Computed values

crystal & symmetry & case & functional & remark & result \\
\hline
TmMn$_6$Ga$_2$Sn$_4$ & P6/mmm, no. 191 & - & r2SCAN meta-GGA & 4f moments left out & max. atomic moment 3.55 μ_B; magnetisation μ$_{0M}$ 0.00 T; Fermi-level spin polarization magnitude 0.00 %; E(lowest non-FM order) − E(FM) -4 meV per magnetic atom \\
o-trizirconium tetranitride & - & antimony substituting for zirconium & r²SCAN, against HSE06's band edges & - & donor level below the CBM 0.28 eV; E$_A$ − E$_V$ 1.70 eV; deepest defect transition level, from the nearer of the VBM and CBM 0.28 eV \\
HfIrGe(112) & Pnma, no. 62 & - & r2SCAN meta-GGA & - & γ$_{surf}$ 1.72 J m⁻² \\
BaBi2Ta2O9 & I4/mmm & - & r2SCAN meta-GGA & - & D$_{calc}$ 9.18 g/cm^3; E$_{compound}$ − E$_{competing}$ phases 17 meV/atom; cohesive energy 5.99 eV atom⁻¹ \\
Bi2CdO4 & I41/amd & neutral Bi vacancy & r2SCAN meta-GGA & - & vacancy-induced Δμ$_{tot}$ 1 μ_B \\
anhydrous zinc sulfate (ZnSO$_4$) & I-4, no. 82 & - & r²SCAN+U, scaled to measurement & - & r2SCAN+U-derived photon energy of Mn(II) emission 2.35 eV \\
Ba2PbUO6 & Fm-3m & - & r²SCAN+rVV10 & - & mean atomic volume 17.8 Å³ per atom \\
HfCu$_2$(112) & I4/mmm, no. 139 & - & r2SCAN meta-GGA & - & γ$_{surf}$ 2.01 J m⁻² \\